We ran transition-state theory on optB88-vdW//r2SCAN+rVV10 on tris(methylcyclopentadienyl)yttrium adsorbed on clean (100)-oriented TiN surface (lateral cell area 1.16 nm², under 10 Pa of gas) (remark: not checked against measurements) and found that its log10 θ_eq of the intact molecule at 250 °C, neglecting reactions is -3.5.

We ran transition-state theory on rev-vdW-DF2//r2SCAN+rVV10 on bis(diethylamino)silane adsorbed on a full inhibitor layer of butanethiol (bound by BuSH → C4H9S* + ½ H2; 6.1 per nm²) on pristine W(110) (lateral cell area 1.48 nm², under 10 Pa of gas) (remark: not checked against measurements; with estimated vibrations) and found that its log10 θ_eq of the intact molecule at 250 °C, neglecting reactions is -11.8.

We ran transition-state theory on optB88-vdW//r2SCAN+rVV10 on bis(cyclopentadienyl)ruthenium adsorbed on hydroxylated monoclinic HfO2(-111) surface with 2.3 terminal and 2.3 bridging OH groups per nm² (lateral cell area 1.31 nm², under 10 Pa of gas) (remark: not checked against measurements; the reference surface relaxed to a lower form) and found that its log10 θ_eq of the intact molecule at 250 °C, neglecting reactions is -5.2.

When (2,4-dimethylpentadienyl)(ethylcyclopentadienyl)ruthenium adsorbed on a full inhibitor layer of 3-hexyne (bound by hexyne → C6H9* + ½ H2; 2.7 per nm²), less one molecule per cell, on pristine Cu(111) (lateral cell area 1.48 nm², under 10 Pa of gas) is calculated with transition-state theory on rev-vdW-DF2//r2SCAN+rVV10 (remark: not checked against measurements; with estimated vibrations), the log10 θ_eq of the intact molecule at 250 °C, neglecting reactions is -8.0.

When dicobalt hexacarbonyl tert-butylacetylene adsorbed on a-Si3N4 with an areal density of 4.3 per nm² for NH2 and 4.3 per nm² for NH (lateral cell area 1.16 nm², under 10 Pa of gas) is calculated with transition-state theory on HSE06-D3(BJ)//r2SCAN+rVV10 (remark: not checked against measurements; a lower, reacted state exists; one patch of a glass that a learned potential made; the slab has a lower form), the log10 θ_eq of the intact molecule at 250 °C, neglecting reactions is -5.5.

When (cyclopentadienyl)indium adsorbed on a full inhibitor layer of (dimethylamino)trimethylsilane (bound by SiMe3(NMe2) + H* → SiC3H9* + C2H7N; 2.7 per nm²), less one molecule per cell, on amorphous Al2O3 with 7.2 OH per nm² (1.11 nm² cell, gas at 10 Pa) is calculated with transition-state theory on HSE06-D3(BJ)//r2SCAN+rVV10 (remark: not checked against measurements; one patch of a glass that a learned potential made; the slab has a lower form; with estimated vibrations), the log10 θ_eq of the intact molecule at 250 °C, neglecting reactions is -3.4.

We ran transition-state theory on optB88-vdW//r2SCAN+rVV10 on bis(ethylcyclopentadienyl)ruthenium adsorbed on a full inhibitor layer of (dimethylamino)trimethylsilane (bound by SiMe3(NMe2) + H* → SiC3H9* + C2H7N; 2.8 per nm²) on ZnO(0001) (wurtzite, hydroxylated, bridging OH 5.6/nm²) (lateral cell area 1.44 nm², under 10 Pa of gas) (remark: not checked against measurements; the polar slab has an unscreened field; with estimated vibrations) and found that its log10 θ_eq of the intact molecule at 250 °C, neglecting reactions is -8.8.

We ran transition-state theory on r2SCAN+rVV10 on TiI4 adsorbed on a full inhibitor layer of butanethiol (bound by BuSH → C4H9S* + ½ H2; 5.7 per nm²) on pristine Ru(0001) (lateral cell area 1.57 nm², under 10 Pa of gas) (remark: not checked against measurements; with estimated vibrations) and found that its log10 θ_eq of the intact molecule at 400 °C, neglecting reactions is -8.3.

We ran transition-state theory on rev-vdW-DF2//r2SCAN+rVV10 on (ethylcyclopentadienyl)(pyrrolyl)ruthenium adsorbed on distorted bare cubic TaN(100) surface (lateral cell area 1.54 nm², under 10 Pa of gas) (remark: not checked against measurements; a structure isn't fully relaxed; its electronic state is in doubt; the adsorbed molecule has a nearly broken bond; the ideal slab's distortion is peculiar to this cell) and found that its log10 θ_eq of the intact molecule at 250 °C, neglecting reactions is 0.0.

When H2 adsorbed on hydroxylated monoclinic ZrO2(-111), with 4.5 bridging OH per nm², carrying the product of Ru(C6H6)(chd) → Ru(C6H6)* + chd (1.33 nm² cell, gas at 10 Pa) is calculated with transition-state theory on r2SCAN+rVV10 (remark: not checked against measurements), the log10 θ_eq of the intact molecule at 250 °C, neglecting reactions is -8.1.

We ran transition-state theory on ωB97M-V//r2SCAN+rVV10 on dicarbonyl(cyclopentadienyl)(ethyl)ruthenium adsorbed on a full inhibitor layer of acetic acid (bound by AcOH + OH* → C2H3O2* + H2O; 3.4 per nm²) on amorphous SiO2 with 4.1 OH/nm² (lateral cell area 1.45 nm², under 10 Pa of gas) (remark: not checked against measurements; one patch of a glass that a learned potential made; the slab has a lower form; with estimated vibrations) and found that its log10 θ_eq of the intact molecule at 250 °C, neglecting reactions is -7.3.

We ran transition-state theory on r2SCAN+rVV10 on MoF6 adsorbed on amorphous InGaZnO4 with 6.9 OH/nm² (lateral cell area 1.16 nm², under 10 Pa of gas) (remark: not checked against measurements; a lower, reacted state exists; includes a rearrangement of the surface; one patch of a glass that a learned potential made; the slab has a lower form) and found that its log10 θ_eq of the intact molecule at 250 °C, neglecting reactions is 0.0.

When Mo(CO)6 adsorbed on a full inhibitor layer of 2,2,6,6-tetramethyl-3,5-heptanedione (enol) (bound by Hthd → C11H19O2* + ½ H2; 1.3 per nm²) on pristine Mo(110) (lateral cell area 1.54 nm², under 10 Pa of gas) is calculated with transition-state theory on optB88-vdW//r2SCAN+rVV10 (remark: not checked against measurements; it binds more strongly between the inhibitors; with estimated vibrations), the log10 θ_eq of the intact molecule at 250 °C, neglecting reactions is -9.8.

We ran transition-state theory on rev-vdW-DF2//r2SCAN+rVV10 on MoO2Cl2 adsorbed on a full inhibitor layer of (dimethylamino)trimethylsilane (bound by SiMe3(NMe2) + H* → SiC3H9* + C2H7N; 2.3 per nm²), less one molecule per cell, on hydroxylated rutile SnO2(110) carrying 4.7 terminal OH per nm² and 4.7 bridging OH per nm² (lateral cell area 1.29 nm², under 10 Pa of gas) (remark: not checked against measurements; sensitive to the slab's thickness; with estimated vibrations) and found that its log10 θ_eq of the intact molecule at 400 °C, neglecting reactions is -9.1.

We ran transition-state theory on optB88-vdW//r2SCAN+rVV10 on tetrakis(ethylmethylamido)hafnium adsorbed on NH2/H-terminated Si(100)-(2×1) (one of each per dimer, all NH2 on the same side of the dimer row) (lateral cell area 1.18 nm², under 10 Pa of gas) (remark: not checked against measurements; crowded by its periodic images) and found that its log10 θ_eq of the intact molecule at 250 °C, neglecting reactions is -6.5.

When Si3H8 adsorbed on Si0.5Ge0.5(100)-(2×1), with one Cl on each dimer atom (1.22 nm² cell, gas at 10 Pa) is calculated with transition-state theory on ωB97M-V//r2SCAN+rVV10 (remark: not checked against measurements; one random arrangement of the alloy), the log10 θ_eq of the intact molecule at 250 °C, neglecting reactions is -9.1.